Pr2GaAl2Ge in #25 was studied in isotropic Eliashberg theory in r2SCAN, where its superconducting critical temperature Tc (isotropic Migdal–Eliashberg, r2SCAN) equals 0.2 K.
Within isotropic Eliashberg theory in r2SCAN, TiNb2C3 in #139 is found to have a superconducting critical temperature Tc (isotropic Migdal–Eliashberg, r2SCAN) of 8.0 K.
CsNb6S8 in #174 was studied in isotropic Eliashberg theory in r2SCAN, where its superconducting critical temperature Tc (isotropic Migdal–Eliashberg, r2SCAN) equals 0.9 K.
Within isotropic Eliashberg theory in r2SCAN, Ba2Pt2Au in #71 is found to have a superconducting critical temperature Tc (isotropic Migdal–Eliashberg, r2SCAN) of 0.0 K.
Within isotropic Eliashberg theory in r2SCAN, Ac3Os in #12 is found to have a superconducting critical temperature Tc (isotropic Migdal–Eliashberg, r2SCAN) of 0.6 K.
Within isotropic Eliashberg theory in r2SCAN, Ti3NbW2C6 in #12 is found to have a superconducting critical temperature Tc (isotropic Migdal–Eliashberg, r2SCAN) of 11.6 K.
Er2Au2Sn in #136 was studied in isotropic Eliashberg theory in r2SCAN, where its superconducting critical temperature Tc (isotropic Migdal–Eliashberg, r2SCAN) equals 0.1 K.
Within isotropic Eliashberg theory in r2SCAN, Ti2InN MAX phase is found to have a superconducting critical temperature Tc (isotropic Migdal–Eliashberg, r2SCAN) of 1.1 K. When Ti2InN (P63/mmc) is measured, the superconducting temperature is 7.3 K (Cr2AlC type, polycrystal, resistivity).
Co3BeSi4 in R3m was studied in isotropic Eliashberg theory in r2SCAN, where its superconducting critical temperature Tc (isotropic Migdal–Eliashberg, r2SCAN) equals 4.0 K.